## ZnSiP2 (No. 33)
HSE06 results
formation energy: -0.39 eV per atom
observed: ZnSiP2 (I-42d): formation enthalpy = -123.9 kJ/mol

## (10-10) WSeS surface (No. 159)
r2SCAN+rVV10 results
surface energy: 1.84 J/m²

## ScHfCuAl3 (No. 160)
r2SCAN results
root-mean-square Fermi velocity: 4.16 10⁵ m/s
plasma frequency along a: 4.11 eV
plasma frequency along b: 4.11 eV
plasma frequency along c: 4.24 eV

## LaCO (No. 12)
r2SCAN+rVV10 results
density: 5.43 g/cm³
cohesive energy: 7.08 eV/atom